crystal; symmetry; case; method; remark; result
clean Ge(100)-p(2×2) with buckled dimers; -; one impact of a neutral 50 eV Ar atom, 0° incidence, line of flight 0.78 Å from Ge located 3.0 Å under the top and 1.28 Å from Ge located 4.4 Å under the top, surface temperature 0 K, at the frame of greatest force on the projectile; RPBE on r2SCAN geometries; "not checked against measurements; one trajectory, not a mean"; system potential energy measured from that of the unperturbed target and the free projectile 24.52 eV
(0001) surface of fluorinated α-Al2O3, 10.2 F atoms/nm²; -; ligand transfer F* + Si(CH3)3(NMe2) → NMe2* + SiF(CH3)3, which hands NMe2 to a top Al atom (originally bonded to 2 O and 2 F), lateral cell area of 1.37 nm²; r2SCAN+rVV10; the starting site has a lower form; "ZPE correction to Ea (from the adsorbed state) -0.02 eV; ZPVE correction to the saddle-point energy relative to isolated reactants -0.02 eV; ΔZPE of adsorption before reaction 0.01 eV; ZPE correction to the reaction energy (separated reactants → separated products) 0.00 eV"
pristine (010) facet of Pnma NiSi (smallest lattice constant b); -; "surface Si atom (bonded to 4 Ni and Si, and to Cl of the adsorbate; level with the adsorbate-free surface's top heavy atom; one of 2 alike) beside intact adsorbed InCl3, adsorbate coverage of 0.89 per nm²"; r2SCAN on r2SCAN+rVV10 geometries; "the thin slab distorts; the surface is metastable, as it has a lower form; partly dissociated, with a bond stretched by over 18%; at best metastable, as a reacted form is lower"; "Si Bader charge (ground state) 0.79 e; Bader charge of Si with the core hole (hole charge included) 0.03 e; peak-to-peak variation of the initial-state silicon 2p3/2 shift among like atoms 0.09 eV"
gallium mononitride (GaN); -; nickel at the gallium position (NiGa), charge state -1, 2 unpaired electrons, free-carrier scattering neglected, directionally averaged; r2SCAN + T-matrix and Boltzmann transport; "this method missed its lab check on dopants that give free carriers; the defect's scattering is probably a little low; leaves out scattering by the defect's spin or reorientation"; "lattice thermal conductivity κL (300 K, 1e17 defects/cm³) 240 W/(m·K); κL at 300 K with 1 × 10¹⁸ defects/cm³ 237 W/(m·K); lattice heat conductivity for 1 × 10¹⁹ defects per cubic centimeter at 300 K 216 W/(m·K); κL at 300 K with 1 × 10²⁰ defects/cm³ 132 W/(m·K); lattice thermal conductivity κL (300 K, 1e21 defects/cm³) 46.1 W/(m·K)"
F/AlN(0001) at θ = 0.75 F per surface Al; -; "C atom (in CH3; bonded to 3 H, and to Al of the surface) of reacted GaMe3 (split into C2H6Ga (on Al and F) and CH3 (on Al)), adsorbate coverage of 1.00 per nm²"; r2SCAN ΔSCF on r2SCAN+rVV10 geometries; "not checked against measurements; the slab has an unscreened polarization field; other products may be lower"; "C 1s XPS chemical shift vs. gas-phase Ga(CH3)3 (C bonded to 3 H and Ga) -1.08 eV; initial-state contribution to the C 1s core-level shift relative to C bonded to 3 H and Ga in gaseous GaMe3 0.09 eV; final-state part of the C 1s binding-energy shift vs. C bonded to 3 H and Ga in gas-phase TMGa -1.17 eV"
(0001) surface of β-Si3N4 bearing 6.0 NH2 and 6.0 NH per square nanometer; -; band of the scissor of NH2 bonded to Hf (2 modes per cell) at the reacting site after the step N-Hf(NH2)(NEtMe)2* + NH3 → N-Hf(NH2)2(NEtMe)* + HNEtMe (earlier: Hf(NEtMe)4 binds at N-H and loses NEtMe as HNEtMe, then NH3 replaces the grafted group's NEtMe with NH2, releasing HNEtMe), lateral cell size 1.5 nm²; r2SCAN+rVV10; "such values missed their lab check in r2SCAN+rVV10; the product may have lower forms"; "ω_harm (lowest mode of the band) 1527 1/cm; upper end of the band's harmonic frequency range 1540 1/cm; harmonic wavenumber for polarization perpendicular to the surface 1530 1/cm; harmonic vibrational frequency (E ∥ surface) 1536 1/cm"
indium monophosphide (InP); -; technetium at the indium position (TcIn), spin magnetic moments of 2 and 1 μB in charge states +2 and +1, respectively; DD-r2SCAN + one-dimensional multiphonon theory with HSE06 coupling; "other routes probably dominate; such values missed their lab check badly, and real capture can be far faster"; direct multiphonon-emission cross section for valence-band hole capture at 300 K, q = +1 2.2e-19 cm²
elemental silicon (Si); -; bismuth–platinum defect pair (BiSi–PtSi), q = 0, S = 1/2, approximate Cs symmetry; DD-PBE0 on HSE06 geometries; the ground state is unsure; "N↑ − N↓ summed over all Bi atoms 0.13 electrons; N↑ − N↓ summed over all Pt atoms 0.23 electrons; N↑ − N↓ summed over all Si atoms 0.65 electrons"
diffusion of the pair of substitutional S and a vacancy on Si sites along the Σ3 (111)[1-10] symmetric tilt grain boundary in fluorite NiSi2; -; -; DFT (r2SCAN); not checked against measurements; "migration activation energy Ea,m parallel to [1-10] 1.85 eV; migration activation energy Ea,m parallel to [11-2] 1.85 eV; lowest activation energy for migration along the boundary minus that in the bulk 0.29 eV; migration barrier in the easiest direction minus the bulk's, plus the segregation energy 0.20 eV"
single In atom adsorbed on monolayer 1T-ZrS2; -; -; transition-state theory on PBEsol with r2SCAN+rVV10's prefactor; the same calculation in r2SCAN+rVV10 missed its lab check on barriers; "per-path rate constant for hopping in the lowest-barrier direction at 25 °C 4.3e+09 s⁻¹; per-path rate constant for hopping in the lowest-barrier direction at 100 °C 1.3e+10 s⁻¹; per-path rate constant for hopping in the lowest-barrier direction at 250 °C 4.8e+10 s⁻¹"
the reaction AlH(CH3)2* → Al(CH3)2* + H* on Al/Ni-terminated NiAl(110) precovered with 3.0 Me-amd per nm²; -; 1.64 nm² cell, Me-amd: N,N'-dimethylacetamidinate; rev-vdW-DF2; -; "d(Al–H) at the transition state for the bond being cleaved 1.96 angstrom; rigid-slab imaginary frequency at the first-order saddle point, given as a positive number 140 1/cm; net adsorbate charge at the transition state from Bader analysis -0.01 e; ZPE(TS) − ZPE(reactant state) -0.03 eV"
Al2O3/GaN(0001) stack; -; "O atom (bonded to 3 Al at 1.79 to 1.85 Å; 2.6 Å from the defect's centre; 1.1 Å into the amorphous Al2O3 from the interface at the N face (000-1) of GaN) at an N vacancy (charge +1; 0.9 Å into the GaN from the interface at the N face (000-1) of GaN) in a stack"; HSE06 ΔSCF; "atoms' shifts narrowly missed their lab check; one small model of the interface; the glass has partly ordered"; XPS binding-energy shift of O 1s from the same atom's defect-free value 0.88 eV
Ti2AlC; P63/mmc; Zr on Ti's site; optB86b-vdW on r2SCAN geometries; not checked against measurements; solution energy of Zr relative to bulk Zr and bulk Ti 0.40 eV
a-In-Ga-O (cation ratio In:Ga = 1:5); -; "O atom (bonded to 3 Ga; 2.98 Å from the defect) at an O vacancy (charge 0; the missing O was bonded to 1 In and 2 Ga; nearest metals Ga at 1.5 Å, Ga at 1.7 Å, In at 2.2 Å, Ga at 3.5 Å and Ga at 3.6 Å)"; DFT (r2SCAN); "such values missed their lab check; a learned potential made the glass; the sign means little, as η is near 1"; "C_Q(¹⁷O) 4.50 MHz; quadrupolar asymmetry 1"
OH adsorbed on Rh(211) precovered with 7.5 C per nm²; -; 1.07 nm² cell; rev-vdW-DF2; "the surface itself rearranges; the search may have missed a lower arrangement of the layer; may include a further rebuilding of the surface"; "q_Bader(ads) -0.45 e; adsorbate-induced work function change 0.04 eV; highest-frequency harmonic mode of the adsorbate 3618 1/cm"
a-Ga-Zn-O (cation ratio Ga:Zn = 5:1); -; Ga atom (bonded to 4 O at 1.82 to 1.92 Å) (the 3rd highest in coupling of 3 such), quenched, defect-free, sample ID 6; HSE06 on r2SCAN geometries; "such values missed their lab check; a learned potential made the glass"; ⁷¹Ga quadrupole coupling C_Q (eQV_zz/h) -22.6 MHz
Cu(100) (clean surface); -; C atom (bonded to H, O and 2 C) of intact adsorbed iPrOH, adsorbate coverage of 0.99 per nm²; r2SCAN ΔSCF on r2SCAN+rVV10 geometries; -; C 1s core-level binding energy relative to EF (calibrated against one experimental peak) 286.88 eV
free-standing ZrO2 slab (parent phase: monoclinic P21/c, orientation: (001), cation layers: 6); -; 2×1 supercell, non-passivated, 1 Al_Zr and 1 F_O in each 54 Å² cell, dopants placed in the outermost cation layer; PBEsol on r2SCAN+rVV10 geometries; the same calculation in r2SCAN+rVV10 missed its lab check; E_seg (referenced to the film center, negative if favorable) -1.494 eV per Al
inward diffusion of N at the Si-terminated ZrSi2(021) surface; -; axes c < a < b, 1.6 N atoms/nm², from its most stable site up to 2.58 Å deep to that 2.58 to 5.16 Å deep; RPBE on rescaled rev-vdW-DF2 geometries; "not checked against measurements; a host atom moved far off its site; not the effective barrier, as the route passes a lower minimum that would trap the atom"; transition-state energy relative to the initial state, excluding zero-point energy 1.53 eV
amorphous ZrF4; -; reaction Zr(NMe2)* + F* + Ga(NMe2)3(g) → Zr(NMe2)2* + GaF(NMe2)2(g) at a top Zr atom (originally bonded to 6 F), 1.39 nm² cell; HSE06-D3(BJ)//r2SCAN+rVV10; "not checked against measurements; a state may be metastable; one site of one small amorphous model"; energy change on ligand uptake 0.37 eV
Si-O bond breaking by HF2⁻(aq) in SiO2 modeled as a Si(OSiH3)(OH)2-OSiH3 cluster; -; microsolvated with 1 extra H2O, 1 mol·L⁻¹ etchant, associative (via adduct); ωB97M-V/SMD//B3LYP-D4; "this method missed its lab check; with so few waters the barrier may be far off"; "activation free energy at 25 °C (largest rise from the reactants or any earlier minimum) 38.2 kJ/mol; log10(k_Eyring/s⁻¹) per bond at 25 °C with 1 mol/L etchant 6.1; log_10 of the per-bond second-order Eyring rate constant (M⁻¹ s⁻¹) at 25 °C in the dilute limit 6.1"
cubic scandium sesquioxide; Ia-3, #206; aluminum–zirconium defect pair (AlSc–ZrSc), charge 0, C1 symmetry, atom: the defect's Al, with 6 O as neighbours; HSE06 at r2SCAN's lattice; -; ωE (stiffest axis, all other atoms clamped) 420 1/cm
ScAl; Pm-3m; free-standing 0.95 nm thick (110) film, 4 atomic layers, 300 K, current along [1-10]; PBEsol on rescaled r2SCAN geometries; not checked against measurements; "ballistic conductance per unit width for a Fermi level shift of -0.2 eV 3.91 G₀/nm; ballistic conductance per unit width for a Fermi level shift of -0.1 eV 4.51 G₀/nm; ballistic conductance per unit width for a Fermi level shift of +0.1 eV 5.00 G₀/nm; ballistic conductance per unit width for a Fermi level shift of +0.2 eV 5.84 G₀/nm"
V_O + 2 H near the a-SiO2/a-InGaZnO4 interface; -; in the amorphous InGaZnO4, 6.3 Å away from interface 2; HISS; "one site in one model; an unsure charge correction; a lower structure may be missing; includes a wider rearrangement of the stack; its depth differs with its charge; not checked against measurements"; "E_bind(2 H) referenced to free atoms, positive for binding, q = +2 for both initial and final states 5.30 eV; binding energy of 2 H relative to free atoms (positive = bound), with the Fermi level at the conduction band minimum of amorphous InGaZnO4 5.30 eV"
Ir(111) (clean); -; band of the bend of IrH bonded to 9 Ir (2 modes per cell) at the reacting site before the step Cl* + H* → HCl (earlier: HCl dissociates at a bond to H), lateral cell size 1.0 nm²; r2SCAN+rVV10; such values missed their lab check in r2SCAN+rVV10; "mean harmonic wavenumber weighted by IR intensity 446 1/cm; harmonic vibrational frequency upon H-to-D isotopic substitution 316 1/cm"
amorphous In-Ga-Zn-O (In:Ga:Zn = 5:1:6); -; In atom (bonded to 6 O at 2.05 to 2.40 Å), quenched, defect-free, sample ID 6; HSE06 on r2SCAN geometries; "such values missed their lab check, which had only other elements; a learned potential made the glass"; QCC C_Q for In-115 -347 MHz
gaseous SiFI3; -; name: fluorotriiodosilane; binary-encounter-Bethe (BEB) theory on Hartree-Fock orbitals with an ωB97M-V threshold; this method missed its lab check; σ_max (total electron-impact ionization) 17.9 Å²
rutile GeO2; P42/mnm; Hg on Ge's site, charge 0, spin 1, about D2h symmetry, nucleus: O with 2 Ge at 1.84 to 1.87 Å and 1 Hg at 2.08 Å, 2.08 Å from the atom with the most spin, mean of 4 alike; r2SCAN on HSE06 geometries; in a test radical the isotropic part was over 25% off the all-electron value; "¹⁷O A_iso -35.5 MHz; ¹⁷O dipolar hyperfine coupling T (A∥ = a_iso + 2T) -19.4 MHz"
4H-carborundum; P63mc, #186; platinum at the silicon position (PtSi), 4H polytype, charge +2, on the Si site with 4 C at 1.89 to 1.90 Å, atom: Si with 4 C at 1.87 to 1.91 Å, 3.1 Å from the defect; DFT (r2SCAN); -; "net Bader charge on Si in the ground state 2.71 e; shift in the QTAIM atomic charge of Si from its value in the defect-free crystal -0.02 e"
amorphous Al2O3 film with Mo(110) top and bottom electrodes and 6.2 × 10¹⁴ cm⁻² of extra oxygen; -; "O atom (bonded to 4 Al at 1.84 to 2.08 Å; 2.5 Å from the defect's centre; 4.4 Å into the amorphous Al2O3 from the electrode's outer plane) at an O vacancy (3.7 Å into the amorphous Al2O3 from the electrode's outer plane) in a stack"; PBEsol ΔSCF on r2SCAN geometries; "atoms' shifts narrowly missed their lab check; one small model of the interface; the stack has a lower, rebuilt form; the oxide's binding energies are probably too high"; Fermi-level-referenced O 1s binding energy (calibrated with one measured line) 533.12 eV
monoclinic HfO2; P21/c; Al on Hf's site next to Nb on Hf's site, charge 0, atom: Al with 6 O at 1.85 to 2.07 Å, part of the defect; DFT (r2SCAN); -; net Bader charge on Al in the ground state 2.52 e
substrate-free Hf0.5Zr0.5O2 film 8 cation layers thick, cut parallel to the (100) plane of the tetragonal P42/nmc crystal; -; alternating Hf/Zr planes, coverage of 3 O_ads (peroxo) per 37 Å² per side, indexed to a 3.6 × 3.6 × 5.2 Å cell; r2SCAN+rVV10; "not checked against measurements; it may have no barrier to the lower form; only metastable"; "expansion (+) or contraction (−) of the 1–2 cation layer spacing relative to bulk (numbering starts at the face with the higher vacuum level) -7.7 %; expansion (+) or contraction (−) of the 2–3 cation layer spacing relative to bulk (numbering starts at the face with the higher vacuum level) 5.3 %; expansion (+) or contraction (−) of the 3–4 cation layer spacing relative to bulk (numbering starts at the face with the higher vacuum level) 0.3 %; expansion (+) or contraction (−) of the 4–5 cation layer spacing relative to bulk (numbering starts at the face with the higher vacuum level) -1.2 %; expansion (+) or contraction (−) of the 5–6 cation layer spacing relative to bulk (numbering starts at the face with the higher vacuum level) 2.2 %; expansion (+) or contraction (−) of the 6–7 cation layer spacing relative to bulk (numbering starts at the face with the higher vacuum level) 1.2 %"